Calculated properties

Compound, Case, Theory, Remark, Result
O on C's site near the interface of nitrided SiO2 on the polar faces of 4H-SiC, "6.8 Å into the 4H-SiC from interface 1, the Si face, (0001), of 4H-SiC against nitrided SiO2", r2SCAN, one site in one model; the same calculation in HSE06 missed its lab check, defect level (+2/+1) above E_V of 4H-SiC 1.56 eV; defect level (+1/0) above E_V of 4H-SiC 1.88 eV
missing Si atom near the Al2O3/4H-SiC(0001) interface, "Si-face (0001) 4H-SiC/Al2O3 interface 1, 0.8 Å into the 4H-SiC, 3C+1O coordination", TASK, one site in one model; a metastable level in HSE06; the defect moves or rebonds away from this site; includes a wider rearrangement of the stack; not converged with the cell's size; the same calculation in HSE06 missed its lab check, defect level (-2/-3) above E_V of 4H-SiC 0.43 eV